With SevenNet-l3i5 (machine-learned potential), we obtain for Pd substituting for Ni (site 2 of 3) in Ni3CuAl4 [P4/mmm] (1 in 12) (remark: doubtful: it relaxed to a cell whose proportions differ from the given one's by over 8%) a substitution energy of -0.30 eV.

Calculations on aluminum replacing silicon (Al_Si) (next to 1 C) in trigonal GeSi3C3Sn [P3m1] (substituted fraction x = 1/12) with PET-OMAD-S (machine-learned potential) yield a substitution energy of -0.01 eV.